DFT results

Within r2SCAN50, SrSn2As2 (C2/m) is found to have a calculated VBM–CBM gap of 1.3 eV.
MoPd3 (Pmm2) was studied in WC, where its calculated VBM–CBM gap equals 0.0 eV.
Within DSH, Rb2MgZnF6 (Fm-3m) is found to have a calculated VBM–CBM gap of 11.9 eV.
BaCaLi2P2 (P-3m1) was studied in r2SCAN+D3(BJ), where its calculated VBM–CBM gap equals 1.1 eV.
TiSnTe4 (P3m1) (biaxially strained by +0.75% in the (0001) plane) was studied in rVV10, where its calculated VBM–CBM gap equals 0.0 eV.
Within HSE06 hybrid DFT, Sc2InAlN4 (R-3m) is found to have a calculated VBM–CBM gap of 2.6 eV.
Mg3CdO4 (C2/m) (with the lattice vectors of Mg3ZnO4) was studied in DD-r2SCANH, where its calculated VBM–CBM gap equals 6.2 eV.
Within r2SCAN+D3(BJ), InGeSbS (P3m1) (with the lattice vectors of InGeAsS) is found to have a calculated VBM–CBM gap of 0.4 eV.
Within DFT (PBEsol), Hf2Zr2CN (Cmmm) is found to have a calculated VBM–CBM gap of 0.0 eV.
Within HSE06 hybrid DFT, Cd5S4Se (Cm) (+4.5% uniaxial strain along [010], other dimensions held) is found to have a calculated VBM–CBM gap of 1.8 eV.
Within r2SCAN0, CaZrP2O8 (C2/m) is found to have a calculated VBM–CBM gap of 6.7 eV.
Within DFT-LDA, Ag2HgSnS2Se2 (Fmm2) (-1.2% biaxial strain in the (001) plane) is found to have a calculated VBM–CBM gap of 0.0 eV.
Within DFT-LDA, RbHgScF6 (P312) (+2.4% uniaxial strain parallel to [11-20]) is found to have a calculated VBM–CBM gap of 3.3 eV.
Within B1WC, AgCuSc2S4 (I-42m) is found to have a calculated VBM–CBM gap of 2.5 eV.
Mg2Sc2MoWO8 (C2/m) was studied in LC-ωPBE (remark: not the ground state), where its calculated VBM–CBM gap equals 7.6 eV.
Within DFT (PBEsol), TlNO3 (R3m) (with the lattice vectors of KNO3) is found to have a calculated VBM–CBM gap of 2.8 eV.
Ba5Ta4O15 (P-3m1) (+1.6% uniaxial strain parallel to [1-100]) was studied in DFT (PBEsol), where its calculated VBM–CBM gap equals 3.0 eV. In experiments on unstrained Ba5Ta4O15 (hexagonal layered perovskite, P-3m1), the optical gap is 3.97 eV (powder, 298 K, UV-vis diffuse reflectance).
Within HSE06 hybrid DFT, Zn5S2SeTe2 (Cm) (biaxially strained by +2% in the (001) plane) is found to have a calculated VBM–CBM gap of 2.0 eV.
Within HSE06 hybrid DFT, Sn5SSe3Te (R3m) (+0.75% uniaxial strain along [0001]) is found to have a calculated VBM–CBM gap of 0.3 eV.
In4Bi (P-3m1) (-1.6% uniaxial strain parallel to [1-100]) was studied in HSE06 hybrid DFT, where its calculated VBM–CBM gap equals 0.0 eV.
Within HSE06 hybrid DFT, YScV2O8 (I-4m2) is found to have a calculated VBM–CBM gap of 4.3 eV.
LiYAuGa (F-43m) was studied in M06-SX, where its calculated VBM–CBM gap equals 0.4 eV.
Within DFT-LDA, Ba3SrHf2Se8 (C2) is found to have a calculated VBM–CBM gap of 2.4 eV.
Within HSE06 hybrid DFT, SnC2N4 (Pn-3m) is found to have a calculated VBM–CBM gap of 5.1 eV.
Y2MoO6 (I-42m) (with the lattice vectors of Lu2MoO6) was studied in DFT (PBEsol), where its calculated VBM–CBM gap equals 3.5 eV.
Ti2WAl5 (Pmm2) was studied in rev-vdW-DF2, where its calculated VBM–CBM gap equals 0.0 eV.
Within rMS-RPBEl, BaIr2B2 (Fddd) is found to have a calculated VBM–CBM gap of 0.0 eV.
Within HSE06 hybrid DFT, NbRh3 (Pm-3m) (+3% biaxial strain in the (110) plane, other dimensions held) is found to have a calculated VBM–CBM gap of 0.0 eV.
Mg2CdZnTe4 (Pmm2) (+1.12% [010]/[100] shear strain) was studied in DFT-LDA, where its calculated VBM–CBM gap equals 1.4 eV.
Pb3CdTe4 (Pmmm) (biaxially strained by +1% in the (001) plane) was studied in HSE06 hybrid DFT (remark: doubtful: the gap is so narrow that the bands may be crossed or inverted), where its calculated VBM–CBM gap equals 0.1 eV.
Within MS2, Na4ZnAs2 (R-3m) (-1.6% biaxial strain in the (0001) plane) is found to have a calculated VBM–CBM gap of 0.9 eV.
Within HSE06 hybrid DFT, Ir3Li (P4/mmm) (with the lattice vectors of Ir3Zn) is found to have a calculated VBM–CBM gap of 0.0 eV.